First-principles data

With r2SCAN+U shifted to the HSE06 gap, we obtain for VFeMg₁₄O₁₆ [P4/mmm] a photon energy hν at the 1 per micron onset of direct absorption of 5.21 eV, a computed absorption threshold measured from the band-gap energy of 2.16 eV, a photon energy hν at the 10 per micron onset of direct absorption of 5.31 eV, a coefficient of direct absorption for 589 nm light of 0.00 per μm and a limiting efficiency of a 0.5-micrometre-thick solar cell based on the direct absorption spectrum of 0.1 %.

With hybrid DFT (HSE06), we obtain for KLiBe2F6 [C2/c] a computed minimum direct energy gap of 10.08 eV and a bandgap calculated with spin–orbit coupling (SOC) of 10.08 eV.

Calculations on Ga₃KRb [I4/mmm] with DFT (r2SCAN) yield a dNN(Ga–Ga) of 2.53 Å, a dNN(Rb–Rb) of 3.39 Å and a first-neighbor distance r(K–Ga) of 3.53 Å.

Calculations on Mo2Mn3Ni [P63/mmc] with DFT (r2SCAN) yield a magnetization M of 0.00 Bohr magnetons per atom.